First-principles data

With RPBE-D3//r2SCAN+rVV10, we obtain for Pt(MeCp)Me3 adsorbed on bare Si(100), with buckled dimers (p(2×2)) (coverage 0.85 per nm², reacted: split into PtC8H13 (on Si) and CH3 (on Si), 4 Pt-C bonds opened) (remark: the same calculation in r2SCAN+rVV10 missed its lab check; other products may be lower) a reaction energy for chemisorption from the gas, with reaction at the surface (negative = exothermic) of -3.73 eV.

With HSE06-D3//r2SCAN+rVV10, we obtain for OH on Si-CH$_3$-terminated α-cristobalite SiO$_2$(101) (4.9 Si-CH$_3$ per nm²) (coverage 0.61 per nm², reacted: its O on 1 Si, CH3 came loose from the slab, and in the surface 1 Si-C bond opened) (remark: not checked against measurements; other products may be lower) a reaction energy for chemisorption from the gas, with reaction at the surface (negative = exothermic) of -1.91 eV.

With rev-vdW-DF2, we obtain for Zn(C2H5)2/Ru(0001) (clean surface) (coverage 0.63 per nm², reacted: split into ZnC2H5 (on Ru) and C2H5 (on Ru), 1 Zn-C bond opened) (remark: the same calculation in r2SCAN+rVV10 missed its lab check) a reaction energy for chemisorption from the gas, with reaction at the surface (negative = exothermic) of -2.38 eV.

With rev-vdW-DF2//r2SCAN+rVV10, we obtain for ClF3 adsorbed on fluorinated monoclinic HfO2(001), with 7.6 bridging F per nm² (coverage 0.95 per nm², reacted: split into F2Cl (on O) and F (on Hf), 1 Cl-F bond opened) (remark: not checked against measurements; one of several forms of this termination; the surface is metastable, as it has a lower form; other products may be lower) a reaction energy for chemisorption from the gas, with reaction at the surface (negative = exothermic) of -1.59 eV.

Calculations on PCl$_3$ on an unpassivated Ge(100) wafer surface, p(2×2) with buckled dimers (coverage 0.78 per nm², reacted: split into PCl2 (on Ge) and Cl (on Ge), 1 P-Cl bond opened) with HSE06-D3//r2SCAN+rVV10 (remark: the same calculation in r2SCAN+rVV10 missed its lab check; other products may be lower) yield a reaction energy for chemisorption from the gas, with reaction at the surface (negative = exothermic) of -2.57 eV.

Calculations on iPrOH adsorbed on bare Ti(0001) (coverage 0.84 per nm², reacted: split into C3H7O (on Ti) and H (on Ti), 1 O-H bond opened) with r2SCAN+rVV10 (remark: this method missed its lab check; the slab's magnetism is unchecked; the slab's magnetism is probably much exaggerated; other products may be lower) yield a reaction energy for chemisorption from the gas, with reaction at the surface (negative = exothermic) of -3.87 eV.

With r2SCAN+rVV10, we obtain for OH adsorbed on β-Si3N4(0001) with 6.0 OH and 6.0 NH per nm² (coverage 0.67 per nm², reacted: OH2 (with H from the surface, unbound)) (remark: not checked against measurements; the surface is metastable, as it has a lower form; other products may be lower) a reaction energy for chemisorption from the gas, with reaction at the surface (negative = exothermic) of -1.19 eV.

Calculations on Cr(CO)$_6$(ads) on clean W(110) (coverage 0.88 per nm², reacted: split into CrC5O5 (on W) and CO (on W), 1 Cr-C bond opened) with vdW-DF2 (remark: the same calculation in r2SCAN+rVV10 missed its lab check; other products may be lower) yield a reaction energy for chemisorption from the gas, with reaction at the surface (negative = exothermic) of -2.74 eV.

Calculations on HI/a-Al$_2$O$_3$ with 7.2 surface OH groups per nm² (coverage 0.90 per nm², reacted: split into I (unbound) and H (on O), 1 I-H bond opened) with RPBE-D3//r2SCAN+rVV10 (remark: not checked against measurements; one small patch, and a learned potential made the glass; the surface is metastable, as it has a lower form; other products may be lower) yield a reaction energy for chemisorption from the gas, with reaction at the surface (negative = exothermic) of -1.21 eV.

Calculations on the Si$_2$Cl$_6$/NiAl(110) adsorption system with a bare substrate (coverage 1.08 per nm², reacted: split into Si2Cl5 (on Ni) and Cl (on Al and Ni), 1 Si-Cl bond opened) with r2SCAN+rVV10 (remark: this method missed its lab check; other products may be lower) yield a reaction energy for chemisorption from the gas, with reaction at the surface (negative = exothermic) of -1.82 eV.

With r2SCAN+rVV10, we obtain for MeNH2 adsorbed on hydroxylated anatase TiO2(001), with 4.7 terminal OH per nm² (coverage 0.78 per nm², reacted: CH6N (with H from the surface, unbound)) (remark: not checked against measurements; the real surface's reconstruction is left out; other products may be lower) a reaction energy for chemisorption from the gas, with reaction at the surface (negative = exothermic) of -1.20 eV.